We ran DFT-HSE06 on AgCdCl3 (C2/m) and found that its computed electronic band gap is 3.41 eV. When BTeF (P3m1) is calculated with PET-MAD-S 1.6+D3(BJ) (machine-learned potential), the frequency of the lowest Γ-point optical mode (negative values denote imaginary frequencies) is 197.2 cm-1, the directionally averaged lattice thermal conductivity κ_L at 300 K is 14.55 W m⁻¹ K⁻¹, the basal-plane (⊥ c) lattice thermal conductivity at T = 300 K is 20.79 W m⁻¹ K⁻¹, the κ_ph ∥ c at 300 K is 2.061 W m⁻¹ K⁻¹ and the mean phonon thermal conductivity κ_ph at 300 K, excluding phonon-isotope scattering is 15.11 W m⁻¹ K⁻¹. We ran DFT-PBEsol on Cu2Ni (Cmcm) (on the lattice of Cu2Al) and found that its N(E) within ~0.2 eV of E_F is 0.586 states/eV per atom, its Drude ħω_p (rms average over x, y and z) is 4.646 eV and its direction-averaged ρλ is 11.39 10⁻¹⁶ Ω m². When Y2Pt3Si (R-3m) is calculated with optB88-vdW, the formation energy from the elements is -1.12 eV atom⁻¹.